First-principles data

baddeleyite-type hafnium(IV) oxide, Ruᵢ center, defect charge -1, electron spin 1/2, point symmetry ~C1
functional: DFT-HSE06
remark: this charge is never the stable one
summed spin population Σρ(Hf): -0.01 electrons
summed spin population Σρ(O): 0.17 electrons
summed spin population Σρ(Ru): 0.85 electrons